Calculated properties

Ca₃SnSe₄ in P4/mmm, No. 123 by hybrid DFT (HSE06) => length of lattice vector a 4.216 Å, unit-cell edge length c 11.98 Å, calculated density 4.328 g/cm³, avg. NN distance rNN 2.977 Å, shortest interatomic distance 2.970 Å
RuIr₃ in C2/m, No. 12, Au_Ir (site 3 of 3), on 1 of 24 sublattice sites by DFT (r2SCAN) => length of lattice vector a 5.424 Å, cell length b 5.421 Å, unit-cell edge length c 8.143 Å, ⟨dNN⟩ (dopant site, 12-fold coordination) 2.756 Å, per-atom volume change ΔV/V0 0.660 %
Y₉In₃N₂ in P3̄m1, No. 164 by DFT (r2SCAN) => length of lattice vector a 6.841 Å, unit-cell edge length c 8.396 Å
VPO4F in C2/c by DFT (r2SCAN) => length of lattice vector a 7.171 Å, cell length b 7.166 Å, unit-cell edge length c 7.148 Å
Ta₃NbCo₁₂ in P6̄m2, No. 187 by DFT (r2SCAN) => length of lattice vector a 5.116 Å, unit-cell edge length c 8.230 Å
WMo4S4Se6 in Cm by r²SCAN+D3(BJ) => length of lattice vector a 24.27 Å, cell length b 3.249 Å, unit-cell edge length c 7.437 Å, calculated density 6.626 g/cm³, avg. NN distance rNN 2.449 Å, β (conventional cell) 91.61 degrees
TiTaN in P3m1, No. 156, Zr_Ti, doped with 16.7% zirconium by DFT (r2SCAN) => length of lattice vector a 3.050 Å, unit-cell edge length c 4.880 Å, ⟨dNN⟩ (dopant site, 3-fold coordination) 2.212 Å, per-atom volume change ΔV/V0 2.510 %
KZnAs in P6̄m2, No. 187, S_As, on 1 of 12 sublattice sites by DFT (r2SCAN) => length of lattice vector a 4.192 Å, unit-cell edge length c 5.179 Å, ⟨dNN⟩ (dopant site, 3-fold coordination) 2.433 Å, per-atom volume change ΔV/V0 -0.434 %
WAlO₄ in C2/m, No. 12, Se_O (site 3 of 3), on 1 of 24 sublattice sites by hybrid DFT (HSE06) => length of lattice vector a 9.233 Å, cell length b 5.798 Å, unit-cell edge length c 4.616 Å, ⟨dNN⟩ (dopant site, 3-fold coordination) 2.265 Å, per-atom volume change ΔV/V0 4.658 %
Ba₃CaMg in Cmcm, No. 63 by DFT (r2SCAN) => length of lattice vector a 6.443 Å, cell length b 25.02 Å, unit-cell edge length c 6.414 Å, calculated density 3.061 g/cm³, avg. NN distance rNN 3.932 Å, shortest interatomic distance 3.911 Å
CoCuF₆ in R3̄, No. 148 by DFT (r2SCAN) (remark: doubtful) => length of lattice vector a 4.945 Å, unit-cell edge length c 13.10 Å
breyite (CaSiO3) in P-1, Ta substituting for Ca (site 2 of 3), 1 in 6 by DFT (r2SCAN) => length of lattice vector a 6.686 Å, cell length b 6.769 Å, unit-cell edge length c 9.486 Å, per-atom volume change ΔV/V0 -0.160 %